the step in which adsorbed CHCHCHC and adsorbed O react to give adsorbed CCHCHC and adsorbed OH on Ru(101̄1) was studied in RPBE//rev-vdW-DF2 (remark: not checked against measurements), where its energy of reaction with all species adsorbed separately equals 0.22 eV.

the reaction Al(EtCp)(CH3)2* → Al(CH3)2* + (EtCp)* on Al/Ni-terminated NiAl(110) was studied in rev-vdW-DF2 (remark: this method puts whole depositions too far uphill), where its energy of reaction with all species adsorbed separately equals -0.31 eV.

the elementary step SiHCl* + * → SiH* + Cl* on Mo₃Si(110) with Si termination was studied in r2SCAN+rVV10//rev-vdW-DF2 (remark: not checked against measurements), where its energy of reaction with all species adsorbed separately equals 0.08 eV.

the reaction CH3CH2CH2C* → CH3CH2CHC* + H* on Si-terminated ZrSi2(021) (axes c < a < b) was studied in rev-vdW-DF2 (remark: not checked against measurements), where its energy of reaction with all species adsorbed separately equals 0.07 eV.

Within RPBE//rev-vdW-DF2, the reaction AlH(CH₃)F* → AlHF* + CH₃* on Al-terminated γ-TiAl(110) (remark: this method puts whole depositions too far uphill) is found to have an energy of reaction with all species adsorbed separately of 0.39 eV.

The etch step (*Ge)2(*SiF)GeF + H(g) → (*Ge)2GeHF + *SiF• (H• breaking the Ge-Si dimer bond, from the Ge side) on Si₀.₅Ge₀.₅(100)(2×1) with one F per dimer atom (surface unit cell of 1.22 nm²) was studied in rev-vdW-DF2//r2SCAN+rVV10 (remark: not checked against measurements; one random arrangement of the alloy), where its E(product) − E(separated reactants) equals -1.40 eV and its ΔE_rxn (separated reactants → product, most favourable site found) equals -1.48 eV.

Within r2SCAN+rVV10//rev-vdW-DF2, Ti(NH₃)Cl₄(a) → TiCl₄(a) + NH₃(a), TiN(100), N/Ti termination (remark: this method puts whole depositions too far uphill) is found to have an energy of reaction with all species adsorbed separately of 0.16 eV.

the reaction CH3CH* → CH3* + CH* on Si-terminated HfSi(210) (axes b < c < a) was studied in r2SCAN+rVV10//rev-vdW-DF2 (remark: not checked against measurements), where its energy of reaction with all species adsorbed separately equals 0.54 eV.

The reaction Si(OH)(OtBu)3 → C12H27O4Si* + H* (by O-H scission, opening one of the surface's Si-O bonds; Si(OH)(OtBu)3 = tris(tert-butoxy)(hydroxy)silane) on amorphous SiO₂ with a methylated surface, used as a model of SiOCH, having 2.8 Si-CH₃ and 1.4 OH per square nanometer (1.45 nm² surface unit cell) was studied in ωB97M-V//r2SCAN+rVV10 (remark: not checked against measurements; one patch of a glass that a learned potential made; the slab may have a lower form), where its reaction energy from the separated reactants to the adsorbed products, with the surface annealed equals -1.87 eV.

Within optB88-vdW//rev-vdW-DF2, NH₃* dissociation to NH₂* and H* on the PhEt-covered Mo(110) surface (1.1 PhEt/nm²) (1.75 nm² cell, PhEt: ethylbenzene) (remark: not checked against measurements) is found to have an energy of reaction with all species adsorbed separately of -0.85 eV.

Within r2SCAN+rVV10//rev-vdW-DF2, cleavage of fluorine from surface-bound TiF₂, with TiF and F both staying adsorbed, on C54-TiSi₂(111) terminated by silicon (remark: this method puts whole depositions too far uphill) is found to have an energy of reaction with all species adsorbed separately of 0.07 eV.

The reaction Ru(tmm)(CO)3 → Ru(tmm)(CO)2* + CO* (Ru(tmm)(CO)3 = tricarbonyl(trimethylenemethane)ruthenium) at a full inhibitor layer of pyridine (bound by pyridine → C5H4N* + ½ H2; 4.7 per nm²), less one molecule per cell, on clean Cu(111) (1.48 nm² surface unit cell) was studied in r2SCAN+rVV10 (remark: not checked against measurements; the inhibitors move aside, over an unknown barrier), where its ΔE_rxn (separated reactants → adsorbed products) equals 0.71 eV.

Within RPBE//rev-vdW-DF2, the reaction SiClI3* → SiI3* + Cl* on Co/Si-terminated CoSi(100) (remark: not checked against measurements; an adsorbate has partly split) is found to have an energy of reaction with all species adsorbed separately of -0.33 eV.

Within rev-vdW-DF2, SiCl₂F₂* → SiCl₂F* + F* on Ni/Si-terminated NiSi(111) (remark: not checked against measurements) is found to have an energy of reaction with all species adsorbed separately of -1.18 eV.

The reaction AlMe2* → AlMe* + Me* (further dissociation; following AlMe3 → AlMe2* + Me*; the grafted Al is bonded to two O of the surface) on bare amorphous InGaZnO4 (surface cell area 1.16 nm²) was studied in HSE06-D3(BJ)//r2SCAN+rVV10 (remark: not checked against measurements; one patch of a glass that a learned potential made), where its reaction energy (negative = exothermic) equals -0.52 eV.

Within ωB97M-V//r2SCAN+rVV10, the reaction [C4H9S]* + HfCl4 → Cl* + [C4H9S]HfCl3 at a full inhibitor layer of butanethiol (bound by BuSH + OH* → C4H9S* + H2O; 3.1 per nm²) on amorphous Ta2O5 with 4.7 OH per nm² (1.27 nm² cell) (remark: not checked against measurements; in the adsorbed product the ligand only bridges to the surface; one patch of a glass that a learned potential made; the slab has a lower form) is found to have a ΔE_rxn (separated reactants → adsorbed products) of -1.09 eV.